When CrP2 (space group C2/m) is calculated with HSE06 with spin–orbit coupling, the ni(300 K) is 8.8e+20 per cm³, the ni(600 K) is 9.1e+20 per cm³ and the ni(900 K) is 9.7e+20 per cm³.

We ran HSE06 with spin–orbit coupling on RuSbP (space group Pmn21) and found that its ni(300 K) is 1.7e+14 per cm³, its ni(600 K) is 2.1e+17 per cm³ and its ni(900 K) is 3.3e+18 per cm³.

We ran r2SCAN with spin–orbit coupling on LaAlGe (space group I41md) (remark: The undoped crystal's own electrons and holes change the coefficient by 10 μV/K or more up to 10²⁰ per cm³ at 300 K, up to 10²¹ at 600 K and up to 10²¹ at 900 K, and the second set's often at heavier doping and lower temperature too. Those values, of which some even have their sign reversed, hang on the overlap, and on giving electrons and holes the same relaxation time. r2SCAN can close a real gap. HSE06 gives these bands no gap) and found that its ni(300 K) is 1e+20 per cm³, its ni(600 K) is 2.1e+20 per cm³ and its ni(900 K) is 3.8e+20 per cm³.

We ran HSE06 with spin–orbit coupling on ScCu4In (space group F-43m) and found that its ni(300 K) is 1.5e+20 per cm³, its ni(600 K) is 1.9e+20 per cm³ and its ni(900 K) is 2.5e+20 per cm³.